compound  case  method  rise in potential energy 70.88 fs into the simulation [eV]  rise in potential energy 85.28 fs into the simulation [eV]
fluorinated m-HfO<sub>2</sub>(-111) (18.3 F/nm²)  recoil ejection of O from the surface, O recoil of 14.48 eV, one trajectory, polar 50° from the outward normal, azimuth random among open directions, O 1.84 Å below the topmost atom with 3 bonds to surface Hf atoms, 1.31 nm² cell, 0 K  r2SCAN molecular dynamics  11.64  11.86